DFT results

We ran r²SCAN on an interstitial fluorine atom (F_{i}) in Ti2AlC (P63/mmc, hexagonal) (ground-state configuration, F adjacent to 3 Al and 2 Ti) and found that its vibrational energy ħω of F in the fixed host (lowest of three modes) is 21 meV, its vibrational energy ħω of F in the fixed host (middle of three modes) is 21 meV and its vibrational energy ħω of F in the fixed host (highest of three modes) is 35 meV.